Mo(110), with half a layer of O in threefold hollows (2×1), band of the rock of CH3 bonded to Si (mixed with the antisymmetric Si-C stretch of CH3 bonded to Si; the 2nd highest in wavenumber of 3 such; 2 modes per cell) at the reacting site after the step SiMe3(NMe2) → SiMe3* + NMe2*, 1.1 nm² cell; r2SCAN+rVV10 (remark: the product may have lower forms); band composition (share of the assigned motion): 45 %
(101) surface of α-cristobalite SiO2 with 4.9 Q³ silanols/nm², band of the bend of OH bonded to Si (mixed with the Si-O stretch of OH bonded to Si; motion of the slab's own bonds; 4 modes per cell) at the reacting site before the step La-O-H* + HfCl4 → La-O-HfCl3* + HCl (earlier: LaCp3 binds at O-H and loses Cp as CpH, then H2O replaces the grafted group's Cp with OH, releasing CpH (twice)), 1.6 nm² cell; r2SCAN+rVV10 (remark: other bonds also changed, which the equation doesn't show); band composition (share of the assigned motion): 40 %
amorphous InGaZnO4 with 6.9 OH per nm², band of the bend of OH bonded to Ga and In (the lower in wavenumber of 2 such; one mode per cell) at the reacting site before the step O-AlCl2* + H2O → O-AlCl(OH)* + HCl (earlier: AlCl3 monomer binds at O-H and loses Cl as HCl), 1.2 nm² cell; r2SCAN+rVV10 (remark: one small patch, and a learned potential made the glass); band composition (share of the assigned motion): 74 %
clean W(110) surface, band of the bend of CH bonded to two C and W (the 6th highest in wavenumber of 7 such; one mode per cell) at the reacting site after the step aniline → NHPh* + H* (aniline dissociates at a bond to H), 1.1 nm² cell; r2SCAN+rVV10 (remark: the product may have lower forms); band composition (share of the assigned motion): 60 %
hydroxyl-terminated monoclinic HfO2(-111) with 2.3 terminal and 2.3 bridged OH per nm², band of the torsion of OH bonded to Hf (mixed with the motion of the slab's own bonds; one mode per cell) at the reacting site before the step O-H* + RuCp2 → O-Ru(C5H5)* + CpH, 1.3 nm² cell; r2SCAN+rVV10 (remark: less sure, as it couples to atoms that were held); band composition (share of the assigned motion): 47 %
a-Si2N2O with NH2, OH and NH surface densities of 1.7, 3.4 and 3.4 nm⁻², band of the bend of OH bonded to Si (mixed with the antisymmetric Si-N stretch of NH bonded to two Si; the 2nd highest in wavenumber of 3 such; one mode per cell), 1.2 nm² cell; r2SCAN+rVV10 (remark: one small patch, and a learned potential made the glass); band composition (share of the assigned motion): 47 %
p(2×2) buckled-dimer reconstruction of clean Si(100), band of the skeletal bend at N bonded to two C, Hf and Si (mixed with the skeletal bend at Si bonded to N and three Si; Hf-N stretch of N bonded to two C, Hf and Si; one mode per cell) at the reacting site after the step HfCp(NMe2)3 → Hf(C5H5)(NMe2)2* + NMe2*, 1.2 nm² cell; r2SCAN+rVV10 (remark: the product may have lower forms); band composition (share of the assigned motion): 30 %
clean Ir(111) surface, band of the scissor of CH2 bonded to C and Ir (one mode per cell) at the reacting site before the step ZnEt* → Zn* + Et* (earlier: ZnEt2 dissociates at its bond to Et), 1.0 nm² cell; r2SCAN+rVV10 (remark: noisy force constants); band composition (share of the assigned motion): 71 %
hydroxylated bixbyite In2O3(111), with 3.4 bridging OH per nm², band of the bend of OH bonded to Hf and In (mixed with the Hf-O stretch of OH bonded to Hf and In; the lower in wavenumber of 2 such; one mode per cell) at the reacting site after the step O-H* + HfCl4 → O-HfCl3* + HCl, 1.8 nm² cell; r2SCAN+rVV10 (remark: the product may have lower forms); band composition (share of the assigned motion): 65 %
4H-SiC(0001), with one H on each top Si atom, band of the rock of CH3 bonded to N (mixed with the antisymmetric deformation of CH3 bonded to N; the highest in wavenumber of 3 such; 3 modes per cell) at the reacting site after the step Si-H* + Hf(NMe2)4 → Si-Hf(NMe2)3* + HNMe2, 1.0 nm² cell; r2SCAN+rVV10 (remark: the product may have lower forms); band composition (share of the assigned motion): 66 %
β-Si3N4(0001) with 6.0 NH2 and 6.0 NH per nm², band of the wag of NH2 bonded to Hf and Si (mixed with the rock of NH2 bonded to Si; the 3rd highest in wavenumber of 4 such; one mode per cell) at the reacting site after the step N-H* + HfBr4 → N-HfBr3* + HBr, 1.5 nm² cell; r2SCAN+rVV10 (remark: the product may have lower forms); band composition (share of the assigned motion): 44 %
OH-terminated α-Al2O3(0001) with 15.3 bridging OH nm⁻², band of the bend of CH bonded to two C and Ru (mixed with the C-C stretch of CH bonded to two C and Ru; the 3rd highest in wavenumber of 5 such; 2 modes per cell) at the reacting site after the step O-H* + RuCp2 → O-Ru(C5H5)* + CpH, 1.4 nm² cell; r2SCAN+rVV10 (remark: the product may have lower forms); band composition (share of the assigned motion): 54 %